First-principles data

Within r²SCAN+SOC, MoTa3As3P in Cm, monoclinic is found to have a density of states within about 0.2 eV of the Fermi level of 0.367 states/eV per atom.

Within TM, a (1 0 0) slab of Au3BaSi in I4mm, tetragonal (film thickness 7.0 Å) is found to have a density of states within about 0.2 eV of the Fermi level of 0.434 states/eV per atom.

A (1 1 0) slab of ZnAgSc4 in P4/mmm, tetragonal (film thickness 9.2 Å) was studied in BLYP, where its density of states within about 0.2 eV of the Fermi level equals 1.496 states/eV per atom.

A (0 0 1) slab of Ta4SiSe8 in F-43m, cubic (film thickness 15.5 Å) was studied in DFT (PBEsol), where its density of states within about 0.2 eV of the Fermi level equals 0.419 states/eV per atom.

A (10-10) slab of Bi2Sn3PdSr3 in P-62m, hexagonal (film thickness 21.2 Å) was studied in BEEF-vdW, where its density of states within about 0.2 eV of the Fermi level equals 0.420 states/eV per atom.

Within DFT (PBEsol), the (100) surface of Ti3Co in Imm2 (7.1 Å film) is found to have a density of states within about 0.2 eV of the Fermi level of 1.424 states/eV per atom.

Within DFT (PBEsol), a (11-20) thin film of ZnMn2C (ca. 8 Å thick, in the ordered crystal's own setting) is found to have a density of states within about 0.2 eV of the Fermi level of 0.667 states/eV per atom, a spin polarisation near the Fermi level of -2.94 % and a largest spin moment on one atom of 2.410 μB.

Within DFT (LDA), Nb3V4Sn2 in P-3m1 is found to have a density of states within about 0.2 eV of the Fermi level of 1.131 states/eV per atom.